Q: What does DFT (PBEsol) give for a (11-20)-oriented surface of Nb3VN4 (P3m1, trigonal) (6.2-Å-thick slab)?
A: The surface energy is 1.60 J/m².

Task: estimate the r2SCAN meta-GGA result for a (110)-oriented surface of ErTl (Pm-3m, cubic) (5.3-Å-thick slab).
Answer: net moment 1.59 μB per atom

Q: What does DFT (PBEsol) give for the (001) surface of BaTeSe2 (C2/c) (3.6 Å film)?
A: The surface energy is 0.29 J/m².

Q: What does rVV10 give for a nanosheet of RhTeBr (C2/m, monoclinic) (2-layer)?
A: The calculated band gap is 0.66 eV.

Task: estimate the WC result for InAl4Sb5 (I-4m2, tetragonal) (remark: doubtful).
Answer: mean electron mass 0.09 electron masses

Q: What does DFT (PBEsol) give for SrPdIn (Pnma, orthorhombic)?
A: The volume is 24.1 Å³ per atom.

Task: estimate the PET-OMat-S (machine-learned potential) result for Co2Pd3Ni4 (C2/m) (remark: without LO-TO splitting).
Answer: top optical phonon 248 cm⁻¹

Task: estimate the DFT (PBEsol) result for Zr4CN2 (Imma, orthorhombic).
Answer: density of states within about 0.4 eV of the Fermi level 0.325 states/eV per atom and energy of mixing from Zr4N3 and Zr4C3 in the Cmmm structure -17.12 meV/atom

Q: What does DFT-LDA give for Sc6Al2N (Fm-3m, cubic)?
A: The density of states within about 0.4 eV of the Fermi level is 0.831 states/eV per atom.

Q: What does DFT (PBEsol) give for Pd7Cu2 (C2/m)?
A: The bulk modulus is 196 GPa.

Task: estimate the HSE06 hybrid DFT result for a (11-20)-oriented surface of TiTa6Nb2 (P-3m1, trigonal) (6.9-Å-thick slab).
Answer: calculated band gap 0.00 eV

Q: What does SOGGA give for Ta substituting for Sc (8-fold site) in Sc5Si3 (P63/mcm) (1 in 30) (remark: doubtful: it includes the strain energy of another functional's geometry)?
A: The substitution energy is 0.51 eV.

Task: estimate the HISS result for Co3CuAl2 (P4mm, tetragonal).
Answer: density of states within about 0.2 eV of the Fermi level 0.226 states/eV per atom, spin polarisation near the Fermi level -9.50 % and largest spin moment on one atom 1.821 μB

Q: What does DFT (PBEsol) give for CaSc4Ni5 (P4/mmm, tetragonal)?
A: The energy of formation is -0.40 eV per atom.

Task: estimate the vdW-DF result for substitutional zinc on the cadmium site (site 2 of 6) in cadmium oxide (P3m1, trigonal) (site fraction 1/24) (remark: doubtful: it includes the strain energy of another functional's geometry).
Answer: substitution energy -0.73 eV

Q: What does r2SCAN meta-GGA give for substitutional ruthenium on the niobium site in D022 niobium trialuminide (I4/mmm, tetragonal) (site fraction 1/9)?
A: The substitution energy is 0.79 eV.

Task: estimate the DFT (PBEsol) result for Hf2ZrZnP (Cmc21).
Answer: density 9.654 g/cm³, mean distance to the nearest neighbour 2.552 Å, lattice constant a 3.900 Å, lattice constant b 10.19 Å, lattice constant c 9.426 Å and mean distance from Zr to its 4 nearest neighbours 2.664 Å

Task: estimate the DFT (PBEsol) result for Ga2B2As3Sb (P1, triclinic).
Answer: volume 18.9 Å³ per atom

Task: estimate the DD-r2SCANH result for Sc5In3N8 (Pmmm).
Answer: calculated widest gap near the Fermi level 1.913 eV and calculated gap between filled and empty levels 1.913 eV

Q: What does r2SCAN meta-GGA give for Ba2V2Ni2AsP3 (C2)?
A: The net moment is 0.21 μB per atom.

Task: estimate the DFT (PBEsol) result for a (100)-oriented surface of orthorhombic perovskite NaCoF3 (8.4-Å-thick slab) (remark: not the ground state).
Answer: ionization potential 4.86 eV

Q: What does HISS+SOC give for a (110)-oriented surface of YSO (Cmce, orthorhombic) (7.7-Å-thick slab)?
A: The calculated band gap is 3.54 eV.

Q: What does DFT (PBEsol) give for SrTe3 (P-421m, tetragonal)?
A: The lowest optical phonon at the zone centre (negative if imaginary) is 27.59 cm⁻¹.

Q: What does HSE06 hybrid DFT give for the (10-10) surface of Na3Ba3AsSb2 (P-62m) (7.2 Å film)?
A: The calculated band gap is 0.72 eV.

Task: estimate the optB86b-vdW result for the neutral hafnium self-interstitial in HfRe3S4Te4 (R3m, rhombohedral) (24-site supercell).
Answer: density of states within about 0.4 eV of the Fermi level 0.414 states/eV per atom

Task: estimate the HSE12s result for ScZrP2 (P4/mmm, tetragonal).
Answer: calculated band gap 0.00 eV

Task: estimate the r2SCAN meta-GGA result for a (001)-oriented surface of Rh5CuAl6 (Immm, orthorhombic) (19.1-Å-thick slab).
Answer: density of states within about 0.2 eV of the Fermi level 0.323 states/eV per atom

Task: estimate the HSE06 hybrid DFT result for Pb substituting for Au in KAuTe (P63/mmc) (12.5% Pb).
Answer: calculated gap between filled and empty levels 0.000 eV

Q: What does DFT (PBEsol) give for a (010)-oriented surface of Ba2Bi2O2Te3 (C2/m, monoclinic) (6.5-Å-thick slab)?
A: The work function is 4.10 eV.

Task: estimate the SOGGA result for a neutral Ga vacancy (site 2 of 3) in In5Ga3Se4S4 (P3m1) (48-atom cell, from the pure elements) (remark: doubtful: it includes the strain energy of another functional's geometry).
Answer: defect formation energy 2.97 eV

Task: estimate the DFT (PBEsol) result for a (11-20) slab of TiV2C2 (about 7 Å thick, orientation given in the ordered crystal's axes, with chromium in place of the outermost titanium).
Answer: net moment 0.14 μB per atom

Task: estimate the r2SCAN meta-GGA result for the (100) surface of LaPd2Sb2 (P4/nmm) (4.6 Å film).
Answer: mean distance to the nearest neighbour 2.736 Å, distance between the film's outermost nuclei 3.104 Å and shortest distance between two atoms 2.686 Å